Simulation summary

crystal	symmetry	system	method	remark	highest Γ-point phonon frequency [1/cm]
IrPdCuGa	F-43m	+1% biaxial strain in the (001) plane	SOGGA	without LO-TO splitting	222
Zr2AgAl	P4/mmm	uniaxially strained by +1% along [110]	PET-OMAD-S (machine-learned potential)	without LO-TO splitting	314
KLa2NbO6	C2/m	-1.5% (010) biaxial strain	DFT-PBEsol	without LO-TO splitting	799
Ge3Si2C3	Fmm2	-	DFT-PBEsol	without LO-TO splitting	725
Co3Al2Ge2	Immm	-0.5% (100) biaxial strain	CHGNet 0.3.0 (machine-learned potential)	without LO-TO splitting	281
ordered Zn0.5Cd0.5Cu2O3	Pmm2	-	DFT-r2SCAN	without LO-TO splitting	557
Mg2HgZn3Se6	P3m1	-	DFT-r2SCAN	without LO-TO splitting	329
Mn5SbAs4	Immm	-	DFT-PBEsol	without LO-TO splitting	282